Q: What does r2SCAN give for a (0001) slab of Y₂Pd₆B (No. 166) (9.3 Å film)?
A: The vacuum work function is 4.4 eV.

Task: estimate the BEEF-vdW result for a (101̄0) slab of ScNiSn (No. 189) (6.2 Å film).
Answer: vacuum work function 3.9 eV

Task: estimate the r2SCAN result for the (010) surface of Ag2Al (P21/m) (8.9 Å film).
Answer: vacuum work function 4.2 eV

Task: estimate the LDA result for a (112̄0) slab of Ba₂PtAl (No. 160) (8.9 Å film).
Answer: vacuum work function 2.8 eV

Task: estimate the SOGGA result for a (001) slab of YbNiGa (No. 62) (7.3 Å film).
Answer: vacuum work function 2.6 eV

Task: estimate the AM05 result for the (100) surface of Sc2Pd2Ga (Immm) (6.4 Å film).
Answer: vacuum work function 3.6 eV

Q: What does mBEEF give for the (110) surface of TaIr (P4/mmm) (4.0 Å film)?
A: The vacuum work function is 4.5 eV.

Q: What does HSE06 give for a (001) slab of Ti₂BN (No. 63) (7.5 Å film)?
A: The vacuum work function is 3.4 eV.

Q: What does r2SCAN give for the (110) surface of TiRhCoZn (F-43m) (10.4 Å film)?
A: The vacuum work function is 4.5 eV.

Task: estimate the r2SCAN result for a (110) slab of TaMo₈ (No. 139) (6.7 Å film).
Answer: vacuum work function 4.7 eV

Task: estimate the PBEsol result for a (001) slab of Fe₂PdNi₆ (No. 12) (21.4 Å film).
Answer: vacuum work function 4.6 eV

Task: estimate the HSE06 result for a (001) slab of In₂Te (No. 12) (12.4 Å film) (remark: doubtful).
Answer: vacuum work function 4.3 eV

Q: What does r2SCAN give for the (100) surface of LaIrRhSb2 (P4/nmm) (4.6 Å film)?
A: The vacuum work function is 3.7 eV.

Q: What does r2SCAN give for a (110) slab of Ba₃Mg₂ (No. 123) (9.1 Å film)?
A: The vacuum work function is 2.5 eV.

Q: What does N12 give for a (110) slab of Co₃PtNi₂ (No. 12) (9.7 Å film)?
A: The vacuum work function is 4.3 eV.

Task: estimate the r²SCAN+D3(BJ)-ATM+SOC result for a (101) slab of PdAuAl₄ (No. 123) (10.3 Å film).
Answer: vacuum work function 4.2 eV

Task: estimate the HSE12s result for a thin film exposing the (101̄0) face of LaRhGa (about 12 Å thick (on the ordered crystal's own axes)).
Answer: vacuum work function 2.6 eV

Q: What does PBEsol give for a (112̄0) slab of SrCuAs (No. 187) (6.2 Å film)?
A: The vacuum work function is 3.5 eV.

Task: estimate the LDA result for a (001) film of TaPd2 (about 12 Å thick, with Pt for the outermost Pd).
Answer: vacuum work function 5.7 eV

Task: estimate the HSE06 result for a (100) slab of HfTi₂Si₂ (No. 127) (10.3 Å film).
Answer: vacuum work function 3.9 eV

Q: What does vdW-DF3-opt2 give for a (101̄1) slab of ScCo₆Ge₄Si₂ (No. 191) (11.2 Å film)?
A: The vacuum work function is 5.1 eV.

Q: What does r2SCAN give for the (100) surface of Zr4RhGa (I422) (9.9 Å film)?
A: The vacuum work function is 3.3 eV.

Q: What does BLYP give for a (100) slab of Ni₅Al₃ (No. 55) (4.9 Å film)?
A: The vacuum work function is 3.9 eV.

Task: estimate the HSE06 result for the (010) surface of FeCoSi (Pnma) (7.4 Å film) (remark: doubtful).
Answer: vacuum work function 4.5 eV

Task: estimate the HSEsol result for the (110) surface of MnCoPtGa (F-43m) (8.4 Å film).
Answer: vacuum work function 4.8 eV

Q: What does PBEsol give for a (112̄0) slab of Mo₃MnGa₂C₂ (No. 156) (4.5 Å film)?
A: The vacuum work function is 4.2 eV.

Task: estimate the HISS result for the (10-10) surface of Fe7GaAl4 (P-3m1) (10.5 Å film) (remark: doubtful).
Answer: vacuum work function 4.3 eV

Task: estimate the r²SCAN+SOC result for the (110) surface of Pt2PdCu3 (P4/mmm) (7.7 Å film).
Answer: vacuum work function 5.2 eV

Task: estimate the HSE06 result for a (112̄0) slab of LaPdGaAl (No. 160) (6.4 Å film).
Answer: vacuum work function 3.8 eV

Q: What does optB88-vdW give for a (112̄0) slab of GaAl₅ (No. 187) (7.1 Å film)?
A: The vacuum work function is 4.0 eV.

Task: estimate the PBEsol result for a thin film exposing the (100) face of Y₂AuSi₂ (about 10 Å thick (on the ordered crystal's own axes)).
Answer: vacuum work function 3.1 eV

Task: estimate the r2SCAN result for the (100) surface of HfAuN (I4/mmm) (7.7 Å film).
Answer: vacuum work function 3.8 eV